gas-phase dissociative ionization e⁻ + SiCl3(acac) → SiCl3⁺ + acac + 2 e⁻, acac: acetylacetonato by B2GP-PLYP-D3(BJ)//ωB97X-D3(BJ) (remark: not checked against measurements) → 0 K thermochemical limit for the reaction 12.05 eV
fcc Cu Σ5 (210)[001] symmetric tilt grain boundary with B segregant, interstitial, 1.17 solute atoms per nm² by r2SCAN + Landauer transport (remark: this method missed its lab check on pure metals' clean boundaries; may not be converged) → change in specific resistance relative to the clean grain boundary 0.024 fΩ m², specific resistance 0.165 fΩ m², electron reflection coefficient R (mean) 16.0 %, Landauer conductance divided by cross-sectional area 0.9719 ×10¹⁵ S/m²
gas-phase reaction Co(CO)2(NO)(NH3) → Co(CO)(NO)(NH3) + CO by r2SCAN-D4//PBE0-D3(BJ) (remark: this method missed its lab check; the functionals disagree widely; the program warned about an electronic state) → reaction enthalpy for bond cleavage at 298 K 168.1 kJ mol⁻¹
interstitial F at the metastable form of the coincidence interface of RuAl(110) with O-terminated α-quartz SiO2(0001), one solute atom per 1.26 nm², matched at 10:6 surface cells, rotated by 0°, SiO2 strained by 1.1% and -1% by RPBE (remark: the same calculation in r2SCAN missed its lab check; an idealized interface, with no sites tried inside the SiO2; the partner has distorted; the clean interface may be only metastable; the host has moments that may be an artifact; the interface was relaxed in a higher electronic state; the conductor would break within itself first; the fracture surfaces are metastable; the bare oxygen-rich face may have a lower form) → change in Griffith work of interfacial separation per solute atom (Rice-Wang, negative if embrittling), solute on the RuAl fracture surface -0.82 eV
Ir-Al compound IrAl (#221) by PBEsol on rescaled r2SCAN geometries (remark: not checked against measurements) → area-normalized bulk ballistic conductance G_bal/A along [010] at 300 K 0.343 ×10¹⁵ S/m²
short-circuited metal-insulator-metal stack (metal: Pd(111), insulator: wurtzite AlN(0001)), 8 cation planes thick, fcc Pd strained to fit the film, abrupt single-domain model by LDA on r2SCAN+rVV10 geometries (remark: the same calculation in HSE06 missed its lab check) → EC − EF at the interface that the polarisation points away from 3.21 eV, n-type SBH (polarization into the interface) 2.83 eV, EF − EV at the interface that the polarisation points away from 1.10 eV, hole injection barrier at the electrode to which the polarization points 1.48 eV
AlHMe2 adsorbed on amorphous HfO2 with 6.7 OH per nm², coverage 0.84 per nm², intact by ωB97M-V//r2SCAN+rVV10 (remark: not checked against measurements; one small patch, and a learned potential made the glass; counts from the monomer, though the vapour can be largely dimers) → adsorption energy, negative when adsorption is favourable -2.13 eV
titanium mononitride (#225), chlorine atoms randomly occupying nitrogen lattice sites, 5.8 per 100 lattice sites, or 12% of the N sites by PBEsol → atomic RMSD from ideal lattice sites 0.17 Å, largest principal strain against the perfect crystal at equal volume (in any cell, uncertain by up to 2 points) 0.7 %